{"formula": "Al₂FeSi₂", "sg": "C2/m, monoclinic", "xc": "r2SCAN", "nearest neighbours (Fe–Si) [Å]": 2.25, "nearest neighbours (Fe–Al) [Å]": 2.41}
{"formula": "Br₁₇Cs₂La₁₀Os₂", "sg": "C2/m, monoclinic", "xc": "r2SCAN+rVV10", "nearest neighbours (La–Os) [Å]": 2.75, "nearest neighbours (La–Br) [Å]": 3.02, "nearest neighbours (Cs–Br) [Å]": 3.87}
{"formula": "Ba₂GaZn", "sg": "R3m, rhombohedral", "xc": "r2SCAN+rVV10", "nearest neighbours (Zn–Ga) [Å]": 2.63, "nearest neighbours (Ba–Ga) [Å]": 3.42, "nearest neighbours (Ba–Zn) [Å]": 3.43}
{"formula": "BaCa₂Sr₄", "sg": "C2/m, monoclinic", "xc": "r2SCAN", "nearest neighbours (Ba–Ba) [Å]": 4.27}
{"formula": "CsF₆NpTl", "sg": "P312, trigonal", "xc": "r2SCAN", "nearest neighbours (Np–F) [Å]": 2.17, "nearest neighbours (Tl–F) [Å]": 2.78, "nearest neighbours (Cs–F) [Å]": 3.03}
{"formula": "K2NaNiF6", "sg": "I4/mmm", "xc": "r2SCAN+U", "nearest neighbours (Ni–F) [Å]": 1.81, "nearest neighbours (Na–F) [Å]": 2.20, "nearest neighbours (K–F) [Å]": 2.85}
{"formula": "Ba2As", "sg": "Cmce", "xc": "r2SCAN+rVV10", "nearest neighbours (Ba–As) [Å]": 3.23}
{"formula": "Ag₂CoF₇Ni", "sg": "Imma, orthorhombic", "xc": "r2SCAN+U", "nearest neighbours (Co–F) [Å]": 1.92, "nearest neighbours (Ni–F) [Å]": 1.98, "nearest neighbours (Ag–F) [Å]": 2.30}
{"formula": "Fr2AlF6", "sg": "Fm-3m", "xc": "r2SCAN", "nearest neighbours (Al–F) [Å]": 1.80, "nearest neighbours (Fr–F) [Å]": 3.27}
{"formula": "NaAg2VF8", "sg": "Pm", "xc": "r2SCAN+rVV10", "nearest neighbours (V–F) [Å]": 1.78, "nearest neighbours (Na–F) [Å]": 2.23, "nearest neighbours (Ag–F) [Å]": 2.25}
{"formula": "La₂NSc₂Si₂", "sg": "I4/mmm, tetragonal", "xc": "r2SCAN", "nearest neighbours (Sc–N) [Å]": 2.19, "nearest neighbours (La–N) [Å]": 2.69, "nearest neighbours (Sc–Si) [Å]": 2.94}
{"formula": "AgBa₄Sr₃", "sg": "P4/mmm, tetragonal", "xc": "r2SCAN", "nearest neighbours (Ba–Ag) [Å]": 3.53, "nearest neighbours (Ba–Ba) [Å]": 3.88, "nearest neighbours (Sr–Sr) [Å]": 4.18}